Simulation summary

single CuInP₂S₆-type layer of CuInP₂S₆, under +4% biaxial strain, relaxed from a polar initial structure, polarization up by DFT (r2SCAN) (remark: the same calculation in r2SCAN+rVV10 missed its lab check) -> height of the mobile cation above the layer's middle 1.379 Å